Cu (Fm-3m), In-Rh pair (In on Cu's site and Rh on Cu's site), 108-site supercell by RPBE on rescaled r²SCAN geometries (remark: not checked against measurements; only an order of magnitude, with no vibrational entropy) → log₁₀ K_eq for the pairing reaction X + Y ⇌ XY at 100 °C (dilute limit, concentrations normalized per host atom) 3.3, log₁₀ K_eq for the pairing reaction X + Y ⇌ XY at 400 °C (dilute limit, concentrations normalized per host atom) 2.4
Al (Fm-3m), defect pair of silicon and off-center fluorine, each replacing one aluminum atom,, periodic simulation cell of 108 sites by RPBE on rescaled r²SCAN geometries (remark: not checked against measurements; takes r2SCAN's k-mesh correction, which is too large for this functional; may include binding to the vacancy beside F; only an order of magnitude, with no vibrational entropy) → log₁₀ K_eq for the pairing reaction X + Y ⇌ XY at 100 °C (dilute limit, concentrations normalized per host atom) 1.9, log₁₀ K_eq for the pairing reaction X + Y ⇌ XY at 400 °C (dilute limit, concentrations normalized per host atom) 1.6
Mo (Im-3m), complex of two aluminum atoms replacing two molybdenum atoms, periodic simulation cell of 108 sites by RPBE on rescaled r²SCAN geometries (remark: not checked against measurements; may not be converged with the k-mesh; only an order of magnitude, with no vibrational entropy) → log₁₀ K_eq for the pairing reaction X + Y ⇌ XY at 100 °C (dilute limit, concentrations normalized per host atom) 1.4, log₁₀ K_eq for the pairing reaction X + Y ⇌ XY at 400 °C (dilute limit, concentrations normalized per host atom) 1.3